Simulation summary

Compound & System & Functional & Remark & Bond dissociation energy at 0 K [eV] \\
\hline
bond scission in a free RhBr(CO)$_3$ molecule to form RhBr(CO)$_2$ and CO & - & B2GP-PLYP-D3(BJ)//ωB97X-D3(BJ) & not checked against measurements & 1.46 \\
HfBr + Br channel of gas-phase HfBr$_2$ dissociation & - & B2GP-PLYP-D3(BJ)//ωB97X-D3(BJ) & not checked against measurements; includes a large, rough spin-orbit shift; spin-contaminated & 4.64 \\
gas-phase dissociation ZnEt(NCO) → Zn(NCO) + C2H5 & - & ωB97M-V//ωB97X-D3(BJ) & not checked against measurements & 3.08 \\
the gas-phase dissociation Al(OiPr) → Al + OiPr & - & r2SCAN-D4//ωB97X-D3(BJ) & not checked against measurements & 4.88 \\
bond scission in a free C$_6$F$_{12}$O molecule to form (CF$_3$)$_2$CFCO and C$_2$F$_5$ & parent molecule: perfluoro(2-methyl-3-pentanone) & r2SCAN-D4//ωB97X-D3(BJ) & not checked against measurements & 3.02 \\
gas-phase dissociation SeCl(OMe) → Se(OMe) + Cl & - & PBE0-D3(BJ)//ωB97X-D3(BJ) & not checked against measurements & 2.69 \\
gas-phase dissociation Ni(EtCp)2 → Ni(EtCp) + EtCp & - & r2SCAN-D4//ωB97X-D3(BJ) & not checked against measurements & 3.81 \\
the gas-phase dissociation GeF(OH) → GeF + OH & - & r2SCAN-D4//ωB97X-D3(BJ) & not checked against measurements & 4.56 \\
gas-phase dissociation SnMe2Cl2 → SnMe2Cl + Cl & - & CCSD(T)//ωB97X-D3(BJ) & not checked against measurements & 4.07 \\
the gas-phase dissociation SnH2Me2 → SnH2Me + CH3 & - & ωB97M-V//ωB97X-D3(BJ) & not checked against measurements & 2.95 \\
bond scission in a free VO(OH)$_3$ molecule to form VO(OH)$_2$ and OH & - & CCSD(T)//ωB97X-D3(BJ) & not checked against measurements; some of this molecule's thresholds have a large triples correction & 4.25 \\
bond scission in a free HfCl(NH$_2$)$_2$ molecule to form HfCl(NH$_2$) and NH$_2$ & - & r2SCAN-D4//ωB97X-D3(BJ) & not checked against measurements; the spin-orbit correction may lower a closed shell slightly too much & 4.58 \\
MnOF + O channel of gas-phase MnO$_2$F dissociation & - & ωB97M-V//ωB97X-D3(BJ) & not checked against measurements; unsure, as CCSD(T) disagrees; a ground state's spin is unsure; spin-contaminated & 3.19 \\
CF3OCHF2 → CHF2OCF2 + F (gas phase) & parent molecule: difluoromethyl trifluoromethyl ether & r2SCAN-D4//ωB97X-D3(BJ) & not checked against measurements & 5.29 \\
gas-phase dissociation OSiMe3 → SiMe3 + O & parent molecule: trimethylsiloxyl radical & ωB97M-V//ωB97X-D3(BJ) & not checked against measurements & 5.06 \\
gas-phase dissociation GaMe3(AsH3) → GaMe2(AsH3) + CH3 & - & B2GP-PLYP-D3(BJ)//ωB97X-D3(BJ) & not checked against measurements & 3.22 \\
bond scission in a free InF$_2$(NH$_2$) molecule to form InF$_2$ and NH$_2$ & - & B2GP-PLYP-D3(BJ)//ωB97X-D3(BJ) & not checked against measurements & 2.86 \\
bond scission in a free SiCl$_3$(NSi$_2$H$_6$) molecule to form SiCl$_3$ and NSi$_2$H$_6$ & - & PBE0-D3(BJ)//ωB97X-D3(BJ) & not checked against measurements & 4.75 \\
the gas-phase dissociation CF3OCF=CF2 → CF3O + C2F3 & parent molecule: perfluoro(methyl vinyl ether) & CCSD(T)//ωB97X-D3(BJ) & not checked against measurements & 4.80 \\
the gas-phase dissociation SnF2Cl2 → SnF2Cl + Cl & - & r2SCAN-D4//ωB97X-D3(BJ) & not checked against measurements & 3.49 \\
the gas-phase dissociation HfCl3(NH2) → HfCl3 + NH2 & - & B2GP-PLYP-D3(BJ)//ωB97X-D3(BJ) & not checked against measurements & 4.66 \\
AsOBr3 → AsBr3 + O (gas phase) & - & CCSD(T)//ωB97X-D3(BJ) & not checked against measurements & 3.15 \\
gas-phase dissociation Ru(CNMe) → Ru + CNMe & CNMe: methyl isocyanide & PBE0-D3(BJ)//ωB97X-D3(BJ) & not checked against measurements; an atom's spin-orbit lowering may be too small & 1.93 \\
gas-phase dissociation SeMeCl → SeMe + Cl & - & PBE0-D3(BJ)//ωB97X-D3(BJ) & not checked against measurements & 2.66 \\
gas-phase dissociation AlH2(OMe) → AlH(OMe) + H & - & ωB97M-V//ωB97X-D3(BJ) & not checked against measurements & 3.64 \\
TeO$_2$ + O channel of gas-phase TeO$_3$ dissociation & - & ωB97M-V//ωB97X-D3(BJ) & not checked against measurements & 1.70 \\
ReBr$_2$ + Br channel of gas-phase ReBr$_3$ dissociation & - & PBE0-D3(BJ)//ωB97X-D3(BJ) & not checked against measurements & 2.79 \\
WH$_3$ + H channel of gas-phase WH$_4$ dissociation & - & r2SCAN-D4//ωB97X-D3(BJ) & not checked against measurements & 2.94 \\
bond scission in a free Cr(CO)$_4$ molecule to form Cr(CO)$_3$ and CO & - & ωB97M-V//ωB97X-D3(BJ) & not checked against measurements; the double hybrid and the other functionals disagree; a ground state's spin is unsure & 1.26 \\
bond scission in a free SiH$_2$(CO) molecule to form SiH$_2$ and CO & - & r2SCAN-D4//ωB97X-D3(BJ) & not checked against measurements & 1.50 \\
the gas-phase dissociation HfF4(thf) → HfF3(thf) + F & thf: tetrahydrofuran & ωB97M-V//ωB97X-D3(BJ) & not checked against measurements & 7.04 \\
gas-phase dissociation AgCp → Ag + Cp & - & r2SCAN-D4//ωB97X-D3(BJ) & not checked against measurements & 1.46 \\